First-principles data

compound & space group & system & functional & calculated min. direct gap [eV] \\
\hline
GaAl2As2Sb & I-4m2 & at 6 GPa & RS-DDH & 1.784 \\